DFT results

Compound; System; Theory; Remark; E(s = 0.14 Å) − E(s = 0) [meV per 4-atom cell]; E(s = 0.32 Å) − E(s = 0) [meV per 4-atom cell]; E(s = 0.49 Å) − E(s = 0) [meV per 4-atom cell]; E(s = 0.65 Å) − E(s = 0) [meV per 4-atom cell]; E(s = 0.86 Å) − E(s = 0) [meV per 4-atom cell]
ML GeSe (structure type: SnS); at -4% biaxial strain, uniform polarization reversal at fixed lattice, s is the path length over all atoms; r2SCAN+rVV10; "not checked against measurements; the gap closes away from the polar form, so it's sensitive to the k-mesh"; 30.7; 188.1; 276.1; 235.1; 215.1